compound, system, method, remark, energy of mixing from ZrSnS4 and TiSnS4 as such sheets [meV/atom]
ZrTiSn2S8, sheet, r2SCAN+rVV10, doubtful: it includes the strain energy of another functional's geometry, 3.779